* amorphous InGaZnO4 quenched at 270 K/ps, In atom (with a share of the trapped electrons; neighbours O at 2.12, 2.15, 2.26 and 2.54 Å; nearest metal Zn at 2.72 Å; 1.92 Å from the defect) at an O vacancy (charge 0; the missing O was bonded to 2 In and 1 Zn; nearest metals Zn at 1.7 Å, In at 1.9 Å, In at 2.4 Å, Zn at 2.9 Å and Zn at 3.1 Å): LAK on r²SCAN geometries (remark: such values missed their lab check, which had only other elements; a learned potential made the glass) quadrupole coupling C_Q of ¹¹⁵In -355 MHz, field-gradient asymmetry η 0.48